Calculated properties

Q: What does DFT-r2SCAN give for hcp Al (P63/mmc)?
A: The single-axis rms displacement u_rms (Al, 298 K) is 0.097 Å.

Q: What does r²SCAN+rVV10 give for orthorhombic PdS2?
A: The single-axis rms displacement u_rms (Pd, 298 K) is 0.103 Å and the single-axis rms displacement u_rms (S, 298 K) is 0.102 Å.

Task: estimate the DFT-r2SCAN result for alpha-LiAlO2.
Answer: single-axis rms displacement u_rms (Li, 298 K) 0.105 Å, single-axis rms displacement u_rms (Al, 298 K) 0.056 Å and single-axis rms displacement u_rms (O, 298 K) 0.061 Å

Q: What does r²SCAN+U give for hexagonal Mn3CrO8 (P63mc)?
A: The single-axis rms displacement u_rms (Mn, 298 K) is 0.057 Å, the single-axis rms displacement u_rms (Cr, 298 K) is 0.059 Å and the single-axis rms displacement u_rms (O, 298 K) is 0.068 Å.

Task: estimate the r²SCAN+rVV10 result for monoclinic AgCdGaTe3 (Cm).
Answer: single-axis rms displacement u_rms (Ag, 298 K) 0.183 Å, single-axis rms displacement u_rms (Cd, 298 K) 0.160 Å, single-axis rms displacement u_rms (Ga, 298 K) 0.130 Å and single-axis rms displacement u_rms (Te, 298 K) 0.135 Å

Task: estimate the DFT-r2SCAN result for orthorhombic BaBi2O6 (Fddd).
Answer: single-axis rms displacement u_rms (Ba, 298 K) 0.114 Å, single-axis rms displacement u_rms (Bi, 298 K) 0.090 Å and single-axis rms displacement u_rms (O, 298 K) 0.121 Å

Task: estimate the DFT-r2SCAN result for triclinic CuU3O10 (P-1).
Answer: single-axis rms displacement u_rms (Cu, 298 K) 0.087 Å, single-axis rms displacement u_rms (U, 298 K) 0.067 Å and single-axis rms displacement u_rms (O, 298 K) 0.105 Å

Task: estimate the DFT-r2SCAN result for monoclinic GeNb2O6 (Cc).
Answer: single-axis rms displacement u_rms (Ge, 298 K) 0.086 Å, single-axis rms displacement u_rms (Nb, 298 K) 0.064 Å and single-axis rms displacement u_rms (O, 298 K) 0.085 Å

Task: estimate the r²SCAN+rVV10 result for β-ZrNBr.
Answer: single-axis rms displacement u_rms (Zr, 298 K) 0.067 Å, single-axis rms displacement u_rms (N, 298 K) 0.075 Å and single-axis rms displacement u_rms (Br, 298 K) 0.089 Å

Q: What does DFT-r2SCAN give for WFe2 Laves phase?
A: The single-axis rms displacement u_rms (W, 298 K) is 0.060 Å and the single-axis rms displacement u_rms (Fe, 298 K) is 0.058 Å.

Q: What does DFT-r2SCAN give for monoclinic Sc3S4 (C2/m)?
A: The single-axis rms displacement u_rms (Sc, 298 K) is 0.083 Å and the single-axis rms displacement u_rms (S, 298 K) is 0.080 Å.

Task: estimate the DFT-r2SCAN result for tetragonal LaCo2As2 (I4/mmm).
Answer: single-axis rms displacement u_rms (La, 298 K) 0.077 Å, single-axis rms displacement u_rms (Co, 298 K) 0.084 Å and single-axis rms displacement u_rms (As, 298 K) 0.078 Å

Q: What does r²SCAN+rVV10 give for orthorhombic ZnBeTe2 (Pmc21)?
A: The single-axis rms displacement u_rms (Zn, 298 K) is 0.112 Å, the single-axis rms displacement u_rms (Be, 298 K) is 0.110 Å and the single-axis rms displacement u_rms (Te, 298 K) is 0.094 Å.

Task: estimate the DFT-r2SCAN result for orthorhombic LaNiSn2 (Cmcm).
Answer: single-axis rms displacement u_rms (La, 298 K) 0.090 Å, single-axis rms displacement u_rms (Ni, 298 K) 0.094 Å and single-axis rms displacement u_rms (Sn, 298 K) 0.092 Å

Task: estimate the r²SCAN+U result for Ni-diopside (CaNiSi2O6).
Answer: single-axis rms displacement u_rms (Ca, 298 K) 0.084 Å, single-axis rms displacement u_rms (Ni, 298 K) 0.066 Å, single-axis rms displacement u_rms (Si, 298 K) 0.061 Å and single-axis rms displacement u_rms (O, 298 K) 0.078 Å

Task: estimate the r²SCAN+rVV10 result for rhombohedral Sc3In3HfSe8 (R-3m).
Answer: single-axis rms displacement u_rms (Sc, 298 K) 0.098 Å, single-axis rms displacement u_rms (In, 298 K) 0.172 Å, single-axis rms displacement u_rms (Hf, 298 K) 0.095 Å and single-axis rms displacement u_rms (Se, 298 K) 0.097 Å

Task: estimate the DFT-r2SCAN result for orthorhombic UWB4 (Cmmm).
Answer: single-axis rms displacement u_rms (U, 298 K) 0.046 Å, single-axis rms displacement u_rms (W, 298 K) 0.045 Å and single-axis rms displacement u_rms (B, 298 K) 0.060 Å

Q: What does r²SCAN+rVV10 give for In2BiAs (I-42d)?
A: The single-axis rms displacement u_rms (In, 298 K) is 0.135 Å, the single-axis rms displacement u_rms (Bi, 298 K) is 0.128 Å and the single-axis rms displacement u_rms (As, 298 K) is 0.118 Å.

Task: estimate the DFT-r2SCAN result for monoclinic La3YSc4O12 (Pm).
Answer: single-axis rms displacement u_rms (La, 298 K) 0.072 Å, single-axis rms displacement u_rms (Y, 298 K) 0.076 Å, single-axis rms displacement u_rms (Sc, 298 K) 0.062 Å and single-axis rms displacement u_rms (O, 298 K) 0.084 Å

Q: What does DFT-r2SCAN give for triclinic Cu3Mo2O9 (P-1)?
A: The single-axis rms displacement u_rms (Cu, 298 K) is 0.103 Å, the single-axis rms displacement u_rms (Mo, 298 K) is 0.090 Å and the single-axis rms displacement u_rms (O, 298 K) is 0.128 Å.

Q: What does DFT-r2SCAN give for tetragonal TiW3 (P4/mmm)?
A: The single-axis rms displacement u_rms (Ti, 298 K) is 0.062 Å and the single-axis rms displacement u_rms (W, 298 K) is 0.055 Å.

Q: What does r²SCAN+rVV10 give for orthorhombic NaSn2Cl5 (Pnnm)?
A: The single-axis rms displacement u_rms (Na, 298 K) is 0.176 Å, the single-axis rms displacement u_rms (Sn, 298 K) is 0.150 Å and the single-axis rms displacement u_rms (Cl, 298 K) is 0.161 Å.

Task: estimate the DFT-r2SCAN result for rocksalt AgCl (Fm-3m).
Answer: single-axis rms displacement u_rms (Ag, 298 K) 0.180 Å and single-axis rms displacement u_rms (Cl, 298 K) 0.174 Å

Task: estimate the r²SCAN+rVV10 result for tetragonal MgInGaSe4 (I-4).
Answer: single-axis rms displacement u_rms (Mg, 298 K) 0.122 Å, single-axis rms displacement u_rms (In, 298 K) 0.115 Å, single-axis rms displacement u_rms (Ga, 298 K) 0.108 Å and single-axis rms displacement u_rms (Se, 298 K) 0.111 Å